Ag₂CuAlSe₄ in I4̄, uniaxial strain ε = +2.4% along [001] by PET-MAD-S 1.6 (machine-learned potential) -> volume 23.9 Å³/atom
SrRuO3 in I4/mcm, at 1.5 GPa by r2SCAN -> net moment 0.40 μB/atom; vs expt.: SrRuO3 (orthorhombic) at ambient pressure: saturation moment per atom 0.28 μB (low temperature)
HfSn₂S₆ in C2/m by HSE06+D3(BJ) (remark: doubtful: it includes the strain energy of another functional's geometry) -> energy of formation -0.98 eV/atom
LaGeNO₂ in Pmma by PBEsol -> energy of formation -1.95 eV/atom
BaScAuTe₃ in Cmcm, -2.4% equibiaxial strain in (001), other strain components zero by HSE06 -> computed band gap 0.83 eV
Ga₈P₄As₃Sb in P3m1 by MS0 -> median energy of the optical transitions 4.385 eV
InGaO₃ II, applied [11̄00]–[0001] shear of +0.75% by SevenNet-l3i5 (machine-learned potential) -> energy relative to the unstrained cell 0.182 meV/atom, shear stress 0.651 GPa
YIrH₆ in R3̄m by r2SCAN -> lattice constant a 4.451 Å, lattice constant c 11.69 Å, density 7.135 g/cm³, mean distance to the nearest neighbour 1.749 Å
C8H6N2O2S4 in P-1, at 6 GPa by HSE06+D3 -> computed smallest direct gap 1.368 eV
HfGeN2O in I4mm by SevenNet-0+D3(BJ) (machine-learned potential) -> lowest optical phonon at the zone centre (negative if imaginary) 154.0 cm⁻¹
chromium monosulfide in P6₃/mmc by r2SCAN (remark: not the ground state) -> energy of formation -0.85 eV/atom; vs expt.: CrS (monoclinic, C2/c): formation enthalpy -0.8063 eV/atom (298 K)
Sc₂PdPt in P4/mmm by PBEsol -> volume 17.3 Å³/atom
ZnBi₂O₄ in C2/m by HISS -> computed band gap 3.32 eV
andalusite (Al₂SiO₅), at 8 gigapascals by HSE06 -> computed band gap 7.04 eV; vs expt.: Al2SiO5 (andalusite, Pnnm) at ambient pressure: band gap 9.2 eV (300 K, normal-incidence specular reflectance)
Ir₅Sn₂ in P4/mmm by optB86b-vdW -> volume 17.2 Å³/atom
CsRbHgTe in P4/nmm by PBEsol -> volume 40.3 Å³/atom
Mg₃Al₂P₄ in C2/c by AM05 -> hole mass (harmonic mean over directions) 0.424 m_e
TiNbCo2Cu in P42/mnm by optPBE-vdW (remark: doubtful: it includes the strain energy of another functional's geometry) -> energy of formation -0.16 eV/atom
Pt4In3Tl in Fmmm by PBEsol -> density 15.49 g/cm³, mean distance to the nearest neighbour 2.827 Å, lattice constant a 6.442 Å, lattice constant b 6.598 Å, lattice constant c 13.41 Å, mean distance from the Tl site to its 8 nearest neighbours 2.896 Å
CrCo in Pnma by PBEsol+DMFT -> largest lasting moment of a d shell in the paramagnet 0.410 μB, largest instantaneous moment of a d shell 2.074 μB, mass enhancement of the quasiparticles 1.437
TiNb in Pmmn by PET-OMat-S (machine-learned potential) -> volume 17.7 Å³/atom
C2H8FN4O4P in Cc, at 1.5 GPa by rVV10 (remark: doubtful: the cell isn't fully relaxed; without LO-TO splitting) -> top optical phonon 3504 cm-1
CuGe₄Se₃Te₂ in I4mm, at 3 gigapascals by optB88-vdW -> volume 23.3 Å³/atom
InGaTeS₅ in P1 by HSE06 (remark: doubtful: it includes the strain energy of another functional's geometry) -> energy of formation -0.35 eV/atom